{"compound": "YMoO4", "space_group": "I41/amd", "method": "DFT-LDA", "magnetization M [μ_B/atom]": 0.1}
{"compound": "Sc4Cu2ZnAl", "space_group": "R-3m, no. 166", "system": "(11-20) surface, 9.3-Å-thick slab", "method": "r2SCAN meta-GGA", "calculated bandgap energy [eV]": 0.0}
{"compound": "YScCu", "space_group": "I4mm, no. 107", "method": "OFR2", "calculated bandgap energy [eV]": 0.0}
{"compound": "YNbSi", "space_group": "I4/mmm", "system": "(100) surface, 7.9 Å film", "method": "optPBE-vdW", "DOS near E_F (about ±0.2 eV) [states/eV per atom]": 1.200}
{"compound": "Mg3Ir2CuIn3", "space_group": "P-62m", "system": "(10-10) surface, 6.6 Å film", "method": "PET-MAD-S 1.6 (machine-learned potential)", "specific surface energy [J/m^2]": 1.4}
{"compound": "NbW8", "space_group": "I4/mmm, no. 139", "system": "(100) surface, 19.0-Å-thick slab", "method": "HSE06 hybrid DFT", "calculated bandgap energy [eV]": 0.0}
{"compound": "Cu2ZnSiS3Se", "space_group": "Ama2, no. 40", "method": "SevenNet-0 (machine-learned potential)", "Debye temperature from elastic constants [K]": 296.8}
{"compound": "Mg2Cd3STe4", "space_group": "Cm, no. 8", "system": "Au_Mg defect, 1/6 substitution", "method": "HSE06 hybrid DFT", "calculated largest spacing between adjacent energy levels near the Fermi level [eV]": 1.460, "calculated ε(lowest unoccupied) − ε(highest occupied) [eV]": 0.000}